Computed values

formula & symmetry & case & theory & remark & work function Φ [eV] \\
\hline
(11$\bar{2}$0) Sr$_2$PtAl surface & R3m, rhombohedral & 6.5 Å film & GGA-PBEsol & - & 2.94 \\
(10$\bar{1}$0) Ta$_2$Co$_3$Sn surface & P6$_3$/mmc, hexagonal & 8.6 Å film & GGA-PBEsol & - & 4.53 \\
(100) CaAg$_3$In surface & I4mm, tetragonal & 6.2 Å film & HISS+SOC & - & 3.38 \\
(100) WAgCu surface & I4mm, tetragonal & 10.9 Å film & HSE12 & - & 4.35 \\
(11$\bar{2}$0) Ba$_2$MgSn$_6$ surface & P$\bar{3}$m1, trigonal & 10.4 Å film & GGA-PBEsol & - & 3.93 \\
In5PAs4 & I4/mmm & (001) surface, 14.0 Å film & optPBE-vdW & - & 4.74 \\
(100) SrRh$_2$Sn$_2$ surface & P4/nmm, tetragonal & 9.0 Å film & r2SCAN+SOC & - & 3.82 \\
Pd2InAl & - & (110) film, about 9 Å thick, with Ga for the outermost Al & GGA-PBEsol & - & 4.64 \\
(100) Ni$_2$HfGe$_2$ surface & P4/nmm, tetragonal & 5.6 Å film & WC & - & 4.22 \\
(111) Nb$_2$Ru$_6$B surface & Fm$\bar{3}$m, cubic & 9.1 Å film & r2SCAN+D3(BJ)-ATM & - & 4.96 \\
YNiSiN & - & (100)-oriented slab, about 7 Å thick (on the ordered crystal's own axes) & GGA-PBEsol & - & 3.64 \\
(100) SrCa$_2$Ga$_2$ surface & I4/mmm, tetragonal & 7.3 Å film & r²SCAN & - & 2.87 \\
CrMn2Co & P4/mmm & (110) surface, 4.0 Å film & r²SCAN & doubtful & 4.53 \\
(010) Ca$_3$YZr$_2$N$_6$ surface & C2/m, monoclinic & 10.0 Å film & GGA-PBEsol & - & 3.84 \\
(010) BaMg$_5$Pt$_2$ surface & Immm, orthorhombic & 8.2 Å film & LDA & - & 3.36 \\
Sr2Ti2Bi2OF2 & I4/mmm & (100) surface, 8.1 Å film & LDA & - & 2.34 \\
(110) Mg$_2$CuAl surface & P4mm, tetragonal & 8.5 Å film & GGA-PBEsol & - & 3.93 \\
(010) Au$_2$SnBi$_2$ surface & P2$_1$/m, monoclinic & 6.5 Å film & r2SCAN+SOC & - & 4.18 \\
(110) TiV$_4$Pt$_5$ surface & P4/mmm, tetragonal & 3.8 Å film & GGA-PBEsol & - & 4.63 \\
V5Ir & Cmmm & (010) surface, 18.7 Å film & LDA & - & 4.43 \\
V$_2$CrS$_6$ & C2/m, monoclinic & ultrathin sheet, 2 layers & GAM & doubtful: the cells may differ in a second way, such as a distortion that only some of them made, so their differences needn't come from the stated change & 5.85 \\
HfTi$_2$Al$_2$ & - & (100)-oriented slab, about 7 Å thick (on the ordered crystal's own axes) & GGA-PBEsol & - & 3.95 \\
(001) Rh$_5$Ni$_4$ surface & I4/mmm, tetragonal & 5.5 Å film & r²SCAN & doubtful & 4.79 \\
(001) Sc$_2$SiSe surface & Cmcm, orthorhombic & 7.4 Å film & r2SCAN+SOC & - & 3.45 \\
(0001) IrRh$_3$Cu$_3$ surface & P6$_3$/m, hexagonal & 10.8 Å film & vdW-DF3-opt2 & - & 5.44 \\
(10$\bar{1}$0) Ca$_3$RhGa$_3$Ge$_2$ surface & P$\bar{6}$2m, hexagonal & 17.8 Å film & HSE06 & - & 2.95 \\
Co2Pt & - & (001) film, about 11 Å thick, with Rh for the outermost Co & r²SCAN & - & 5.10 \\
LiInF$_3$ & - & (001)-oriented slab, about 13 Å thick (on the ordered crystal's own axes), with Ga for the outermost In & HSE06 & doubtful: this k-mesh is coarse for a metal & 5.47 \\
(001) Nb$_2$Sn$_3$ surface & Cmce, orthorhombic & 14.2 Å film & HISS & - & 4.35 \\
MgLa2 & Cmcm & (001) surface, 5.7 Å film & PBEsol+D3(BJ) & doubtful: the cells may differ in a second way, such as a distortion that only some of them made, so their differences needn't come from the stated change & 3.24 \\
(010) V$_2$IrTe$_6$ surface & C2/m, monoclinic & 4.0 Å film & GGA-PBEsol & - & 4.92 \\
(11$\bar{2}$0) In$_2$CoNiSb$_2$ surface & R3m, rhombohedral & 8.7 Å film & GGA-PBEsol & - & 4.51 \\